| Compound | Symmetry | Method | Remark | Theoretical energy band gap [eV] | expt. |
|---|---|---|---|---|---|
| Al2Na2SSe5Si2Te2 | P1 | r²SCAN+rVV10 | - | 2.1 | - |
| Ir9LaO30Rb10 | R-3m | r2SCAN | - | 0.3 | - |
| Ga4LaO12Pr3 | Pm | HSE06 | 4f levels left out | 5.5 | - |
| Y2SeS2 | Immm | HSE06 | - | 2.7 | - |
| Al2N2Zr3 | R-3m | r2SCAN | - | 0.0 | - |
| Al4C4U | I4/m | HSE06 | - | 0.0 | - |
| SV | P2_1/m | r²SCANh | - | 1.9 | - |
| kesterite Cu2Se4SnZn | - | HSE06 | - | 0.8 | band gap = 1.0 eV (direct) |
| Cu3HgI3Te | R3m | HSE06 | - | 1.1 | - |
| O17S6 | P1 | HSE06 | - | 4.5 | - |
| chalcopyrite-type CuN2P | - | DD-r²SCANH with spin-orbit coupling | - | 3.5 | - |
| BiCsO2 | C2/c | HSE06 | - | 3.4 | - |
| Ca3CdO5Sr | R3m | r2SCAN | - | 3.2 | - |
| GePd8Te | P-4 | HSE06 | - | 0.0 | - |
| Ag4Br4Ge3H12I8P4Sn | P1 | HSEsol | - | 1.7 | - |
| BeAl2SnP4 | I-4 | HSE06 | - | 1.9 | - |